Calculated properties

Compound & Symmetry & Case & Method & Remark & Result \\
\hline
gas-phase dissociative ionization e⁻ + Se(NHMe)(NEtMe) → Se(NEtMe)⁺ + NHMe + 2 e⁻ & - & - & r²SCAN-D4//ωB97X-D3(BJ) & not checked against measurements & thermodynamic threshold energy at 0 K 9.37 eV \\
initially adsorbate-free p(2×2) buckled-dimer Si0.5Ge0.5(100), bearing 13.1 adsorbed F atoms per nm² & - & removal of one surface atom as GeF4(g), 1.23 nm² surface cell & rev-vdW-DF2//r²SCAN+rVV10 & not checked against measurements; a rebuilt layer, which a real surface needn't reach; an upper bound; one random arrangement of the alloy & minimum removal energy over the sites sampled, any ligands coming from the surface 5.78 eV \\
wurtzite AlN & P63mc & vacancy of Al next to interstitial H, charge -1, C1 but nearly Cs symmetry, local vibrational mode: the 2nd highest of 3, a bend or wag of H across its bond to N & HSE06 at r²SCAN's lattice & - & harmonic wavenumber 1039 1/cm \\
V_O + N near the interface of a-Hf0.5Zr0.5O2 on a-SiO2 & - & z = 1.2 Å into amorphous Hf0.5Zr0.5O2, with z = 0 at interface 1 & DFT-HSE06 & one site in one model; the defect moves or rebonds away from this site; includes a wider rearrangement of the stack; an unsure charge correction; this method missed its lab check & defect level (+4/-1) above E_V of a-Hf0.5Zr0.5O2 2.33 eV \\
a-InZnO (In:Zn = 1:5) & - & Zn atom (bonded to 4 O; 3.48 Å from the defect) at an O vacancy holding one H (charge +1; as H on metal; the missing O was bonded to 2 In and 2 Zn; nearest metals Zn at 2.0 Å, Zn at 2.0 Å, In at 2.2 Å, In at 2.9 Å and Zn at 3.2 Å) & LAK on r²SCAN geometries & such values missed their lab check; a learned potential made the glass & C_Q(⁶⁷Zn) -15.1 MHz \\
wurtzite ZnO with 8.33% Cd on the cation sublattice & - & (0001) epitaxial film, biaxial strain of +2%, alloy modelled by one Zn44Cd4O48 SQS, spatially uniform P reversal passing through hexagonal BN-like layers & DFT-r2SCAN & not checked against measurements & ΔE_sw (switching barrier) 150.7 meV per formula unit; ΔE between final and initial polarization states, E_final − E_initial, with dopants kept on their original sites 0.0 meV per formula unit; c-axis spontaneous polarization, half the polarization change on switching 74.1 μC/cm² \\
the reaction Mo((CH3)3CN)2(N(CH3)2)2* → Mo(CH3C(CH2)(CH3)N)((CH3)3CN)(N(CH3)2)2* + H* on Si-terminated tetragonal MoSi2(112) precovered with 4.8 Cl per nm² & - & 1.65 nm² cell & rev-vdW-DF2 & the surface itself rearranges; the layer rearranges into a higher form than its reference, and a lower one may exist & d(C–H) at the transition state for the bond being cleaved 1.64 Å; ν_imag of the transition state (magnitude, slab frozen) 870 1/cm; total net Bader charge of the adsorbed species in the TS geometry -0.67 e; zero-point energy contribution to the forward activation barrier -0.22 eV \\
near-interface oxygen interstitial in a-Al2O3/bixbyite-In2O3(001) & - & 0.0 Å into the amorphous Al2O3 from interface 2, bonded to 1 Al + 1 In + 1 O at charge +2, bonded to 4 In at charge -2 & HISS & one site in one model; not converged with the cell's size; the same calculation in HSE06 missed its lab check & +2/0 transition level above the VBM of bixbyite In2O3 1.84 eV \\
HfO2 & Pca21 & N on O's site next to N on O's site, charge +3, spin 1/2, on the O site with 3 Hf at a mean 2.10 Å and the O site with 4 Hf at a mean 2.18 Å, about C1 symmetry & DD-PBE0 on HSE06 geometries & the electron may be partly the host's own & total hafnium spin population 0.10 electrons; total nitrogen spin population 0.78 electrons; total oxygen spin population 0.12 electrons \\
a-InGaO (In:Ga = 3:1) & - & O atom (bonded to 2 In and 1 Ga; to 3 In and 1 Ga without the defect; 3.27 Å from the defect) at interstitial H (charge +1; as a hydroxyl; nearest metals In at 2.7 Å, In at 2.7 Å, In at 2.8 Å, In at 2.9 Å and In at 3.0 Å) & LAK on r²SCAN geometries & such values missed their lab check; a learned potential made the glass; includes a lasting rearrangement of the glass & oxygen-17 quadrupolar coupling C_Q 4.41 MHz \\
scandium incorporated at one Si lattice site 0.4 Å beneath the NbSi2(10-12) surface (Si-terminated) & - & - & rev-vdW-DF2 & this method missed its lab check on pure metals & Sc_Si defect formation energy with chemical potentials from solid Sc and solid Si 0.12 eV; impurity segregation energy, E(this site) − E(same site type 4.1 Å deep) -1.09 eV \\
β-Si3N4(0001) with 6.0 × 10¹⁴ OH/cm² and 6.0 × 10¹⁴ NH/cm² & - & etch step (*N)2(*NH)Si(OH) + HF(g) → (*N)2(*NH)SiF + H2O(g) (HF replacing OH), 1.50 nm² surface cell & r²SCAN+rVV10 & one edge is a state of the slab's back; the surface is metastable, as it has a lower form & slab HOMO energy vs. vacuum before the reaction step -6.62 eV; pre-reaction lowest unoccupied energy level of the slab with respect to vacuum -1.99 eV; E_HOMO of the reacted slab (E_vac = 0, any gas product removed) -6.57 eV; vacuum-referenced energy of the slab's lowest unoccupied state after reaction and desorption of any volatile product -1.95 eV \\
gaseous IrHCl3 & - & name: trichlorohydridoiridium & binary-encounter-Bethe (BEB) theory on G0W0 levels//ωB97X-D3(BJ) & not checked against measurements & σ_ion (total, electron impact, 70 eV) 16.7 Å²; σ_ion (total, electron impact, 100 eV) 16.1 Å²; σ_ion (total, electron impact, 200 eV) 12.6 Å²; σ_ion (total, electron impact, 500 eV) 7.30 Å²; σ_ion (total, electron impact, 1000 eV) 4.40 Å² \\
N_O point defect close to the interface of amorphous HfO2 on amorphous SiO2 & - & interface 1, depth 1.3 Å into a-HfO2, 3 hafnium neighbors & DFT-HSE06 & one site in one model; a metastable level; includes a wider rearrangement of the stack; not converged with the cell's size; this method missed its lab check & energy of the vertical +2 → +1 charge transition level measured from the valence band edge of amorphous HfO2 3.87 eV; reorganisation energy released in charge state +1 after vertical charge transition from +2 1.37 eV; energy of the vertical +1 → +2 charge transition level measured from the valence band edge of amorphous HfO2 1.13 eV; reorganisation energy released in charge state +2 after vertical charge transition from +1 1.37 eV; mass-weighted structural difference between the equilibrium geometries in charge states +2 and +1 3.4 amu^½ Å \\
gaseous RhOCl(PF3)2 & - & - & r²SCAN-D4//ωB97X-D3(BJ) & the singlet is spin-contaminated, so the true gap may be twice this; a species has a lower, rearranged form & relative energy of the singlet (triplet taken as zero) 30.0 kJ/mol \\
intermetallic Al3Sc & Pm-3m & random substitution of aluminum by copper, c = 2.9/100 per lattice site, or 4% relative to Al sites only & DFT-PBEsol & - & g(E_F), electronic density of states per atom at the Fermi level 0.32 states/(eV atom) \\
O-vacancy-bound H (one per vacancy) in a-In2O3 with 150 atoms per cell & - & site average & DFT-r2SCAN & a learned potential made the glass; not checked against measurements; the RPA puts such levels lower in energy; leaves out sites that trap nothing, so probably too deep for the whole film; some of its traps are shallow in r2SCAN, and may ionise in a larger cell & transition level (+1/-1) below E_c -1.49 eV; energy separation E_C − E_T for the +1/-1 transition, each charge state having made any downhill hop -1.64 eV \\
elementary step CH2C(O)CHC(O)O* + O* → CHC(O)CHC(O)O* + OH* on Pt(111) & - & - & harmonic transition-state theory on RPBE//rev-vdW-DF2 & - & log10 of the site-normalized forward rate constant in s⁻¹ at unit coverages, 200 °C -2.6; log10 of the site-normalized forward rate constant in s⁻¹ at unit coverages, 300 °C 0.2; log10 of the site-normalized forward rate constant in s⁻¹ at unit coverages, 400 °C 2.1; log10 of the reverse reaction rate per site in s⁻¹ at unit coverages and 300 °C 2.8 \\
rhombohedral perovskite LaAlO3 & - & point defect P_i, under the most favourable growth conditions for the dopant, Δμ_P = -0.06 eV relative to the elemental phase & r²SCAN with HSE06 band edges & a lower state may be missing; not checked against measurements & defect formation energy at the valence band maximum (q = +3) -1.24 eV; defect formation energy at the valence band maximum (q = +2) 1.96 eV; defect formation energy at the valence band maximum (q = +1) 4.79 eV; defect formation energy at the valence band maximum (q = 0) 9.13 eV; defect formation energy at the valence band maximum (q = -1) 12.18 eV; E_form (E_F at midgap) 6.73 eV \\
the aqueous equilibrium [Ce(H2O)8]³⁺ + NO2⁻ ⇌ [Ce(NO2)(H2O)7]²⁺ + H2O & - & ligand, in any protonation state: nitrite & ωB97M-V/C-PCM//B3LYP-D4 with no outer waters & the same calculation in ωB97M-V/SMD missed its lab check & log₁₀ K_bind (25 °C) 10.8 \\
phosphorus vacancy in the vicinity of the interface between a pseudomorphic In0.5Ga0.5As layer and InP(001) & - & d = 8.2 Å from interface 1 into InP, NN: 4 In & DFT-HSE06 & one site in one model; this method missed its lab check & one third of the trace of the 115In hyperfine tensor A, atom with the most spin, charge state 0 2700.0 MHz \\
wurtzite ZnS with 8.33% Cd on the cation sublattice & - & fully relaxed Zn44Cd4S48 supercell, one special quasi-random structure & DFT-r2SCAN & not checked against measurements & a 3.836 Å; c lattice parameter 6.290 Å \\
amorphous In-Zn oxide (In:Zn = 5:1) & - & defect-free, quenched sample 3 & HSE06 ΔSCF on r²SCAN geometries & such values missed their lab check; a learned potential made the glass & change in the average core-level separation E_b(O 1s) − E_b(In 3d) compared with the In2O3 crystal -0.15 eV; change in the average core-level separation E_b(O 1s) − E_b(Zn 2p) compared with the ZnO crystal -0.52 eV \\
wurtzite ZnS with 33.3% Cd on the cation sublattice & - & zero pressure, one Zn32Cd16S48 SQS, single-domain state & DFT-HSE06 & not checked against measurements & elastic stiffness constant C11 107 GPa; elastic stiffness constant C12 53 GPa; elastic stiffness constant C13 43 GPa; elastic stiffness constant C33 122 GPa; elastic stiffness constant C44 24 GPa \\
gas-phase formation of SiH2INHC(CH3)3 and HI from SiH2I2 and (CH3)3CNH2 by protonolysis & - & - & ωB97X-D3(BJ) & - & ΔS_rxn at 298 K and 1 bar -25.7 J/(mol K); ΣZPE(products) − ΣZPE(reactants) -11.6 kJ/mol \\
clean RuO2(110) surface & - & ordered monolayer of the phosphonic acid C4H11O3P (R-PO(OH)2 → RPO3H* + H*, R = butyl, H* on a surface anion), 3.4 molecules per square nanometre, with 2 in the computational cell & rev-vdW-DF2 & this kind of calculation missed its lab check; r2SCAN+rVV10's magnetism here may be an artefact; such changes were mostly too negative; a proton has passed between the heads, so the equation gives their average form; without spin, though the layer may be magnetic & ΔΦ -0.63 eV \\
missing O atom with 2 H atoms added, near the boundary of amorphous HfO2 on amorphous Al2O3 & - & z = 0.1 Å into amorphous Al2O3, with z = 0 at interface 1 & DFT-HSE06 & one site in one model; includes a wider rearrangement of the stack; not checked against measurements & E_b relative to 2 free H atoms (positive if bound), at fixed charge q = +1 4.07 eV; E_b relative to 2 free H atoms (positive if bound), at fixed charge q = 0 5.87 eV; −ΔE for the capture of 2 free H atoms, E_F at the CBM of a-HfO2 5.87 eV \\
CsCl-type NiAl bicrystal with Cu-for-Ni substitution at its Σ5 (210)[001] symmetric tilt boundary & - & 2.73 solute atoms/nm² & PBEsol + Landauer transport & the same calculation in r2SCAN missed its lab check on pure metals' clean boundaries; may not be converged & segregation-induced change in GB specific resistance 0.042 fΩ m²; specific resistance (resistance × area) 0.825 fΩ m²; ⟨R⟩, average electron reflection probability 45.8 %; area-normalised Landauer conductance, G/A 0.5548 ×10¹⁵ S/m² \\
4H-SiC & - & V_C-H_i complex, hexagonal C site, spin moment 0 μB in charge state +3 and 1 μB in charge state +2, metastable in charge state +3 & DFT-HSE06 & one charge is never the lowest (negative U) & triple donor level (+3/+2) above E_v 0.86 eV; triple donor level (+3/+2) below E_c 2.28 eV \\
a free-standing (101) film of 6 cation layers cut from tetragonal (P42/nmc) Hf0.5Zr0.5O2 & - & indexed on a 3.6 × 3.6 × 5.2 Å cell, Hf and Zr in alternate planes, with 2 H2O taken up on each face, doped with 1 Ti for Hf per 45 Å² cell, dopants in the outermost cation layer at the face with the higher vacuum level before doping & r²SCAN on r²SCAN+rVV10 geometries & the same calculation in r2SCAN+rVV10 missed its lab check; the doped film is only metastable with the dopants in the middle & Ti seg. energy vs. mid-film position (favorable when negative) -0.226 eV per Ti \\
wurtzite GaN & P63mc & As on N's site next to B on Ga's site, charge +2, C1 symmetry, local vibrational mode: the 7th highest of 8, in a phonon gap & DFT-r2SCAN & its lab check passed, but had no case like this & change in harmonic wavenumber when the defect's boron-11 atom is replaced by boron-10 2.8 1/cm \\
A-type La2O3 & - & Y_La-H_i complex, charge 0, spin 1/2, about Cs symmetry, nucleus: O with 4 La at 2.36 to 2.43 Å and 1 H at 2.46 Å, 2.46 Å from the atom with the most spin, mean of 2 alike & r²SCAN on HSE06 geometries & this charge is never the stable one; in a test radical the isotropic part was over 25% off the all-electron value & isotropic ¹⁷O HFCC -15.1 MHz; axial component of the ¹⁷O hyperfine tensor, (A∥ − A_iso)/2 -11.0 MHz \\